When Sc6Sn2N(111) (Fm-3m, #225) (5.1 Å film) is calculated with MACE-MPA-0 (machine-learned potential), the surface energy σ is 1.0 J m-2. We ran DFT-PBEsol on Ca2Mg4Zn(0001) (R-3m, #166) (7.4 Å film) (remark: doubtful) and found that its work function is 3.6 eV. When Ni5Al3(100) (Pbam, #55) (9.9 Å film) is calculated with DFT-HSE06, the work function is 4.4 eV. We ran DFT-r2SCAN on Ga substituting for Sn (site 4 of 5) in Sn7Ge2Si7 (P2) (1 in 14) and found that its density of states within about 0.4 eV of the Fermi energy is 0.150 states/eV per atom. When Ru2Ir2Co (Immm, #71) is calculated with DFT-PBEsol, the lattice parameter a is 2.659 Å, the b-axis lattice constant is 3.727 Å, the c-axis length is 13.15 Å, the theoretical density is 16.44 g cm⁻³, the mean NN distance is 2.534 Å and the average distance between Ir and its 12 nearest neighbours is 2.672 Å. When the (110) surface of W2MoGe3Si3 (I4mm) (9.2 Å film) is calculated with HSE12s, the theoretical band gap is 0.0 eV. We ran DFT (LDA) on a neutral F interstitial in Ge15C (P1) (32-atom cell, C-rich) (remark: doubtful: it includes the strain energy of another functional's geometry) and found that its defect formation energy is -2.0 eV. When a Bi(Hf) center in HfAt4 (P-1, #2) (1 in 6) is calculated with HSE06+D3(BJ) (remark: doubtful: it includes the strain energy of another functional's geometry), the substitution energy E_sub is 3.2 eV. We ran LC-ωPBE on a Sn(Nb) center (site 1 of 2) in Ta3Nb2V2N7 (P3m1, #156) (12.5% Sn) (remark: doubtful) and found that its theoretical widest band gap in the vicinity of the Fermi level is 0.310 eV, its theoretical energy gap between occupied and unoccupied states is 0.000 eV, its cell spin magnetic moment is 0.000 μ_B and its largest local magnetic moment (spin contribution) is 0.001 μ_B. We ran PBEsol+DMFT on half-Heusler ZrCoBi and found that its theoretical band gap is 0.8 eV. We ran r2SCAN+rVV10 on LiPoO2Br(010) (P2_1/m, #11) (8.2 Å film) and found that its electron affinity (EA) is 3.4 eV. We ran DFT-r2SCAN on Sc2RuZn4(100) (P4/nmm, #129) (10.0 Å film) and found that its mean NN distance is 2.550 Å, its extent of the slab's atomic coordinates along the surface normal is 9.443 Å and its minimum nearest-neighbour distance is 2.450 Å. We ran DFT-HSE06 on V substituting for Ta (site 4 of 5) in Ta7Mo (Pmmm) (1 in 28) and found that its density of states within about 0.4 eV of the Fermi energy is 0.909 states/eV per atom. We ran rev-vdW-DF2 on BaSrGe3(001) (Cmcm, #63) (8.4 Å film) (remark: doubtful: it includes the strain energy of another functional's geometry) and found that its surface energy σ is 0.6 J m-2. We ran DFT-PBEsol on a Bi(i) (q = 0) center in CuHf2Bi3 (P-4m2, #115) (24-atom cell) and found that its density of states within about 0.4 eV of the Fermi energy is 0.457 states/eV per atom. We ran DFT-HSE06 on a Ca(Yb) center in Yb3Pd4 (R-3, #148) (1 in 12) and found that its density of states within about 0.4 eV of the Fermi energy is 0.595 states/eV per atom. When Ir3RuO8 (Immm, #71) is calculated with DFT-PBEsol, the speed of sound (shear waves, polycrystal) is 3.144 km s⁻¹ and the Debye temperature (elastic) is 480.8 K. We ran optB88-vdW on A15 V3As (Pm-3n) and found that its density of states within about 0.4 eV of the Fermi energy is 0.829 states/eV per atom. We ran WC on Cs substituting for Ba in cubic BaF2 (Fm-3m) (1 in 8) and found that its cell spin magnetic moment is 1 μ_B and its largest local magnetic moment (spin contribution) is 0.076 μ_B. We ran DFT-r2SCAN on CsCo2P2(101) (I4/mmm, #139) (14.1 Å film) and found that its density of states within about 0.2 eV of the Fermi energy is 0.305 states/eV per atom, its spin polarization near the Fermi level is -15.23 % and its largest local magnetic moment (spin contribution) is 1.043 μ_B. We ran r2SCAN+D3(BJ) on a sheet of Hf2TaSe3Te3 (Cm) (2 layers) and found that its work function is 4.8 eV. When an O(Cl) center in K2SCl6 (Fm-3m, #225) (1 in 24) is calculated with DFT-HSE06 (remark: doubtful: it includes the strain energy of another functional's geometry), the substitution energy E_sub is -0.2 eV. When ScCoCuIn(110) (F-43m, #216) (8.8 Å film) is calculated with DFT-r2SCAN, the density of states within about 0.2 eV of the Fermi energy is 0.563 states/eV per atom, the spin polarization near the Fermi level is -8.96 % and the largest local magnetic moment (spin contribution) is 1.507 μ_B. We ran HSE06+D3(BJ) on Ti3Se4STe (Cm) (remark: doubtful: it includes the strain energy of another functional's geometry) and found that its ΔHf is -1.2 eV per atom. When Fe2Co3Ga(10-10) (P-3m1, #164) (6.9 Å film) is calculated with DFT-HSE06 (remark: doubtful), the spin polarization near the Fermi level is 28.21 %. When the (11-20) surface of ZnNbF6 (R-3) (10.5 Å film) is calculated with DFT (LDA), the electron affinity (EA) is 4.3 eV. We ran DFT-HSE06 on a V(P) (q = 0) center in MgCuP (F-43m, #216) (24-atom cell, from the pure elements) (remark: doubtful: it includes the strain energy of another functional's geometry) and found that its defect formation energy is 2.3 eV. We ran HSEsol on the (10-10) surface of CsNiI3 (P63/mmc) (20.5 Å film) (remark: not the ground state) and found that its net magnetization is 0.4 μ_B/atom. We ran DFT-r2SCAN on a H(i) (q = 0) center in RuCoPbO6 (P312, #149) (27-atom cell) and found that its maximum displacement of a host atom from its unrelaxed position is 0.225 Å. We ran DFT-r2SCAN on Sc4AsP2Se (P4/mmm, #123) and found that its theoretical band gap is 0.0 eV. We ran DFT-HSE06 on GaAl4As4Sb (I-4m2, #119) and found that its ΔHf is -0.5 eV per atom. When a Ru(Ni) (q = 0) center (12-fold site) in La6RuNi4Al3Sn (P-6m2, #187) (30-atom cell) is calculated with DFT-PBEsol (remark: doubtful: the average over energy may be far from the value at the Fermi level itself, and can even change the other way), the density of states within about 0.4 eV of the Fermi energy is 0.899 states/eV per atom.